formula & space group & method & CIELAB a* \\
\hline
Ta4CN3 & Pm-3m & DFT (r2SCAN) & -3 \\
Pd2Te & Pnma & DFT (r2SCAN) & 2 \\